DFT results

Calculations on Zr2IrPt3Si4 [P-4m2] with r²SCAN-L yield a density of states within about 0.4 eV of the Fermi level of 0.228 states/eV per atom.
With r2SCAN, we obtain for Ge-site As (next to 6 Pd and 3 Sc) in ScPdGe [P31m] (site fraction 1/9) a density of states within about 0.4 eV of the Fermi level of 0.513 states/eV per atom.
With r²SCAN+rVV10, we obtain for a neutral Ti antisite on the Zn site in TiPd3Zn2 [P4/mmm] (periodic cell with 24 atoms) a density of states within about 0.4 eV of the Fermi level of 0.511 states/eV per atom, a spin polarisation near the Fermi level of 17.63 %, a net spin moment of the cell of 3.504 μB and a largest spin moment on one atom of 0.775 μB.
Calculations on Mg3SiGe [Pmc21] with HSE03 yield a density of states within about 0.4 eV of the Fermi level of 0.239 states/eV per atom.
With r2SCAN, we obtain for C-site F (next to 6 Zr) in Zr5TiC6 [P-1] (site fraction 1/18) a density of states within about 0.4 eV of the Fermi level of 0.173 states/eV per atom.
With r2SCAN, we obtain for Fe3CoRh4As8 [Cm] a density of states within about 0.4 eV of the Fermi level of 0.362 states/eV per atom and an energy of mixing from CoRhAs2 and FeRhAs2 in the Pmn21 structure of -7.370 meV/atom.
Calculations on Cu3BiSe4 [I-42m] with GAM yield a density of states within about 0.4 eV of the Fermi level of 0.586 states/eV per atom.
Calculations on a neutral Cu vacancy in Ag4CuIn [P4/mmm] (24-atom cell) with HSE06 yield a density of states within about 0.4 eV of the Fermi level of 0.267 states/eV per atom.
With r2SCAN, we obtain for Sn substituting for Ti (14-fold site) in Ti6In2N [P4/mmm] (4.17% Sn) a density of states within about 0.4 eV of the Fermi level of 1.100 states/eV per atom.
With r²SCAN+rVV10, we obtain for LaCoPb2Si [Fmm2] a density of states within about 0.4 eV of the Fermi level of 0.383 states/eV per atom.
With HSE12s, we obtain for Pd substituting for Cr (6-fold site) in C14 TiCr2 [P63/mmc] (1 in 24) a density of states within about 0.4 eV of the Fermi level of 0.499 states/eV per atom.
Calculations on Zr substituting for Ni (8-fold site) in Ti3Ni4 [R-3] (12.5% Zr) with r2SCAN yield a density of states within about 0.4 eV of the Fermi level of 0.972 states/eV per atom.
Calculations on Y4CuIn [P2_1/m] with PBEsol yield a density of states within about 0.4 eV of the Fermi level of 1.047 states/eV per atom.
Calculations on Cu-site Au (site 3 of 3) in Sr5Cu3 [Fmmm] (site fraction 1/12) with BEEF-vdW yield a density of states within about 0.4 eV of the Fermi level of 0.705 states/eV per atom.
Calculations on Pt-site Ni (next to 1 Al, 2 Ge, 4 Pt and 4 Sc) in Sc2Pt4AlGe [Amm2] (site fraction 1/12) with PBEsol yield a density of states within about 0.4 eV of the Fermi level of 0.332 states/eV per atom.
Calculations on In-site Ga (site 3 of 3) in Ca2In8Sn [Cmmm] (site fraction 1/24) with LDA yield a density of states within about 0.4 eV of the Fermi level of 0.502 states/eV per atom.
With optB86b-vdW+U+SOC, we obtain for Co-site Ag in Ba2UCoO6 [Fm-3m] (site fraction 1/4) (remark: doubtful) a density of states within about 0.4 eV of the Fermi level of 0.412 states/eV per atom.
Calculations on In substituting for Ge in BaMnGa2Ge [P2/m] (1 in 6) with r2SCAN yield a density of states within about 0.4 eV of the Fermi level of 0.366 states/eV per atom.
Calculations on Zr8N2O [C2/m] with HSE06 yield a density of states within about 0.4 eV of the Fermi level of 0.434 states/eV per atom.
With HSE06, we obtain for eta-Fe5Si3 a density of states within about 0.4 eV of the Fermi level of 0.240 states/eV per atom, a spin polarisation near the Fermi level of -23.45 % and a largest spin moment on one atom of 2.530 μB. In experiments on Fe5Si3 (P63/mcm), the ordered moment is 1.55 μB (D8_8 (Mn5Si3 type), for Fe, 0 K, 6g site).
Calculations on a Pt substitutional (site 2 of 2) in Au [C2/m] (site fraction 1/27) with BEEF-vdW (remark: doubtful) yield a density of states within about 0.4 eV of the Fermi level of 0.252 states/eV per atom.
With PBEsol, we obtain for CaIrAl3Ga3 [P4mm] a density of states within about 0.4 eV of the Fermi level of 0.340 states/eV per atom and an energy of mixing from CaIrGa6 and CaIrAl6 in the P4/mmm structure of -16.97 meV/atom.
With PBEsol, we obtain for Cu substituting for Ni in BaCaNi2Si2 [P4mm] (1 in 8) a density of states within about 0.4 eV of the Fermi level of 0.692 states/eV per atom.
Calculations on a neutral vacant P site (site 2 of 2) in ZrP [R3m] (periodic cell with 28 atoms) with r2SCAN yield a density of states within about 0.4 eV of the Fermi level of 0.366 states/eV per atom.
Calculations on Y substituting for La in LaPt2Ag3 [P6/mmm] (1 in 6) with SCAN+rVV10 yield a density of states within about 0.4 eV of the Fermi level of 0.324 states/eV per atom.
With r²SCAN+SOC, we obtain for Zr3AgZn2 [P4/mmm] a density of states within about 0.4 eV of the Fermi level of 0.695 states/eV per atom.
With r2SCAN, we obtain for N-site B (next to 1 Mo and 5 W) in ZrW2MoN2 [P4mm] (B doping level: 25%) a density of states within about 0.4 eV of the Fermi level of 0.592 states/eV per atom.
With PBEsol, we obtain for a neutral vacant Hf site (8-fold site) in Hf2NiSi2 [C2/m] (periodic cell with 30 atoms) (remark: doubtful: the average over energy may be far from the value at the Fermi level itself, and can even change the other way) a density of states within about 0.4 eV of the Fermi level of 0.501 states/eV per atom.
With vdW-DF-cx, we obtain for V2Mn4GeSi [P4/mmm] a density of states within about 0.4 eV of the Fermi level of 0.808 states/eV per atom, a spin polarisation near the Fermi level of -15.49 % and a largest spin moment on one atom of 0.267 μB.
With LDA, we obtain for Al-site Fe in gamma TiAl (Fe doping level: 6.25%) a density of states within about 0.4 eV of the Fermi level of 0.903 states/eV per atom.
With r2SCAN, we obtain for Ti-site Na in h-TiAl2 (site fraction 1/12) a density of states within about 0.4 eV of the Fermi level of 0.460 states/eV per atom.
Calculations on Hf substituting for Nb in cubic perovskite BaNbO3 [Pm-3m] (1 in 8) with optB88-vdW yield a density of states within about 0.4 eV of the Fermi level of 0.276 states/eV per atom.